Within rev-vdW-DF2, Re2Sn3Te10 (space group P-3m1, #164) is found to have a formation enthalpy of 0.1 eV atom⁻¹. FeMn2Pb (space group P4/mmm, #123) was studied in PBEsol+SOC, where its DOS near E_F (about ±0.2 eV) equals 0.803 states/eV per atom, its largest atomic spin magnetic moment equals 2.885 μB and its magnitude of the largest atomic orbital magnetic moment equals 0.058 μB. CoNi2Si3Ta3 (space group P3m1, #156) was studied in DFT-HSE06 (remark: doubtful: the average over energy may be far from the value at the Fermi level itself, and can even change the other way), where its DOS near E_F (about ±0.2 eV) equals 0.244 states/eV per atom. Within DFT-r2SCAN, AgC2N2Rb (space group R-3m, #166) is found to have a formation enthalpy of -0.1 eV atom⁻¹.